Calculated properties

| crystal | space group | method | result |
|---|---|---|---|
| Li2CoSiO4 | #33 | r2SCAN+U | average vibrational frequency of the lithium atoms 421 cm-1; average vibrational frequency of the cobalt atoms 210 cm-1; average vibrational frequency of the silicon atoms 580 cm-1; average vibrational frequency of the oxygen atoms 493 cm-1 |
| CaRh2P2 | I4/mmm | r²SCAN | average vibrational frequency of the calcium atoms 197 cm-1; average vibrational frequency of the rhodium atoms 149 cm-1; average vibrational frequency of the phosphorus atoms 284 cm-1 |